Calculated properties

With r2SCAN meta-GGA, we obtain for an In atom (bonded to 5 O; to 6 O without the defect; 2.39 Å from the defect) at an O vacancy (charge 0; the missing O was bonded to 2 In and 2 Zn; nearest metals Zn at 1.5 Å, Zn at 1.9 Å, In at 1.9 Å, In at 2.4 Å and Ga at 3.5 Å) in amorphous phase of InGaZnO4 (270 K/ps quench) (remark: such values missed their lab check, which had only other elements; a learned potential made the glass) an indium-115 quadrupolar coupling C_Q of 286 MHz and an electric field gradient asymmetry parameter of 0.45.